First-principles data

SG4 predicts that YScInN3 (P3m1) (-1.5% biaxial strain in the (10-10) plane) has an energy relative to the unstrained cell of 7.233 meV/atom and a mean in-plane stress, positive in tension of -6.098 GPa.